optB88-vdW//rev-vdW-DF2 predicts that the elementary step *Zn(C2H5)2 + *MoF5 → *Zn(C2H5)2F + *MoF4 on the Mo(110) surface (remark: this method puts whole depositions too far uphill; a bond is so stretched that an adsorbate may be little more than its pieces) has a ΔE_rxn (species adsorbed separately) of -0.40 eV.
optB88-vdW//rev-vdW-DF2 gives the surface reaction C2H5_ads → CH3_ads + CH2_ads over Ru(10-11) (remark: not checked against measurements) a ΔE_rxn (species adsorbed separately) of -0.39 eV.